First-principles data

1. LiHfPd₂ (Fm-3m, #225): PBEsol elastic constant C44 37.12 GPa, Poisson's ratio (Hill average) 0.456
2. Ti2MoPd (P4/mmm): EAM (force field) elastic constant C44 91.90 GPa, Poisson's ratio (Hill average) 0.340, longitudinal speed of sound in a polycrystal 5.599 km/s, transverse speed of sound in a polycrystal 2.755 km/s, elastic Debye temperature 360.7 K
3. Np₂Pt₂Sn (P4/mbm, #127): MACE-MPA-0 (machine-learned potential) elastic constant C44 36.04 GPa, Poisson's ratio (Hill average) 0.368, longitudinal speed of sound in a polycrystal 3.215 km/s, transverse speed of sound in a polycrystal 1.470 km/s, elastic Debye temperature 174.8 K
4. CsRbCd₂SbP (P-3m1, #164), constrained to the CsRbZn₂SbP lattice: PET-OMat-S (machine-learned potential) elastic constant C44 12.02 GPa, Poisson's ratio (Hill average) 0.329, longitudinal speed of sound in a polycrystal 3.257 km/s, transverse speed of sound in a polycrystal 1.644 km/s, elastic Debye temperature 172.1 K
5. Sc₃HfAg₄ (P4/mmm, #123): MACE-MPA-0 (machine-learned potential) elastic constant C44 49.42 GPa, Poisson's ratio (Hill average) 0.322
6. HfPd₅Al₄ (P4/mmm, #123): PET-OMat-S (machine-learned potential) elastic constant C44 74.58 GPa, Poisson's ratio (Hill average) 0.368, longitudinal speed of sound in a polycrystal 4.766 km/s, transverse speed of sound in a polycrystal 2.181 km/s, elastic Debye temperature 295.2 K
7. Mg₂HgCdTe₄ (P3m1, #156): SevenNet-0 (machine-learned potential) elastic constant C44 9.65 GPa, Poisson's ratio (Hill average) 0.363, longitudinal speed of sound in a polycrystal 3.166 km/s, transverse speed of sound in a polycrystal 1.468 km/s, elastic Debye temperature 149.7 K
8. MoTiSiC₃ (P3m1, #156): r2SCAN (remark: doubtful: the cell is unstable against strain in DFT) elastic constant C44 7.75 GPa, Poisson's ratio (Hill average) 0.410
9. UGeS (P4/nmm, #129): MACE-MPA-0 (machine-learned potential) elastic constant C44 66.14 GPa, Poisson's ratio (Hill average) 0.190, longitudinal speed of sound in a polycrystal 4.263 km/s, transverse speed of sound in a polycrystal 2.638 km/s, elastic Debye temperature 321.2 K
10. Sc5Ag4Zn (P4/mmm): PET-OMAD-S (machine-learned potential) elastic constant C44 52.20 GPa, Poisson's ratio (Hill average) 0.323, longitudinal speed of sound in a polycrystal 4.507 km/s, transverse speed of sound in a polycrystal 2.305 km/s, elastic Debye temperature 287.9 K
11. Ba₂SrSb₂ (P-3m1, #164): PET-OMat-S (machine-learned potential) elastic constant C44 14.88 GPa, Poisson's ratio (Hill average) 0.322, longitudinal speed of sound in a polycrystal 2.923 km/s, transverse speed of sound in a polycrystal 1.499 km/s, elastic Debye temperature 141.9 K
12. Mo₃InC₂ (P6₃/mmc, #194): PET-OMat-S (machine-learned potential) elastic constant C44 80.92 GPa, Poisson's ratio (Hill average) 0.294, longitudinal speed of sound in a polycrystal 5.688 km/s, transverse speed of sound in a polycrystal 3.070 km/s, elastic Debye temperature 430.1 K